Calculated properties

Crystal & Case & Method & Remark & Result \\
\hline
a-SiO2 (4.1 OH/nm²) & Ti atom (bonded to 4 O, and to O of the surface) of intact adsorbed Ti(OMe)4, adsorbed at an areal density of 0.69/nm² & r2SCAN+rVV10 & one small patch, and a learned potential made the glass; the surface is metastable, as it has a lower form & shortest Ti-O bond distance 1.78 Å; longest Ti–O bond 2.12 Å; length of the Ti-O bond to the substrate 2.02 Å; perpendicular height above the outermost heavy atom of the adsorbate-free substrate 1.1 Å \\
bare (110) surface of rutile TiO2 & surface Ti atom (bonded to 5 O, and to Cl of the adsorbate; 1.4 Å below the adsorbate-free surface's top heavy atom; one of 2 alike) beside the adsorbed product of the step MoO2Cl2 → MoO2Cl* + Cl*, adsorbed at an areal density of 0.87/nm² & r2SCAN+rVV10 & the product may have lower forms & shortest Ti-O bond distance 1.84 Å; longest Ti–O bond 1.96 Å; surface–adsorbate Ti–Cl bond length 2.60 Å \\